DFT results

Task: estimate the DFT-PBEsol result for SnSiO4 (P2, monoclinic) (at 1.5 GPa).
Answer: mean atomic volume 13 A^3/atom

Task: estimate the DFT-PBEsol result for CsInCl4 (P42/nmc, tetragonal) (at 4 GPa) (remark: doubtful).
Answer: direction-averaged hole mass mh (harmonic mean) 1.128 mₑ

Q: What does DFT (r2SCAN) give for In2Al3P2As3 (R3m, rhombohedral) (at 4 GPa) (remark: without LO-TO splitting)?
A: The ω_max(Γ) is 456 1/cm.

Task: estimate the r2SCAN+D3(BJ) result for In3GaTeSe3 (Pm, monoclinic) (-0.75% biaxial strain parallel to (001)).
Answer: direction-averaged hole mass mh (harmonic mean) 0.238 mₑ, strain-induced change in total energy 0.939 meV per atom and avg. in-plane stress (+ = tension) -0.652 GPa

In the lab, GaInO3 (β-Ga2O3 type, C2/m) shows a band gap of 3.3 eV (approximate).
Q: What does HSE06@PBE give for GaInO3 (R32)?
A: The calculated bandgap is 3.2 eV.

Q: What does DFT-PBEsol give for PbSrHf2O6 (P4/mmm, tetragonal)?
A: The mean atomic volume is 14 A^3/atom.

Q: What does DFT-PBE give for BaCaYPO6 (F-43m, cubic)?
A: The frequency of the lowest Γ-point optical mode (negative values denote imaginary frequencies) is -55.91 1/cm and the one-third of the trace of the high-frequency dielectric tensor is 4.276.

Q: What does DFT-PBE give for Ga2Al2SbAs3 (P-4m2, tetragonal)?
A: The direction-averaged hole mass mh (harmonic mean) is 0.109 mₑ.

Task: estimate the DFT-PBEsol result for HgCd3S2Se2 (P3m1, trigonal) (+1% biaxial strain parallel to (0001)).
Answer: calculated bandgap 0.2 eV

Task: estimate the DFT-PBEsol result for SnSi3 (P-4m2, tetragonal).
Answer: frequency of the lowest Γ-point optical mode (negative values denote imaginary frequencies) 91.78 1/cm

Task: estimate the DFT-PBE result for SrPbHfTiO6 (I-4, tetragonal) (+2% biaxial strain parallel to (100)) (remark: doubtful).
Answer: direction-averaged hole mass mh (harmonic mean) 1.060 mₑ

Task: estimate the DFT (r2SCAN) result for Sr2HfTiO6 (Amm2, orthorhombic) (-0.75% biaxial strain parallel to (001)) (remark: doubtful).
Answer: direction-averaged hole mass mh (harmonic mean) 1.300 mₑ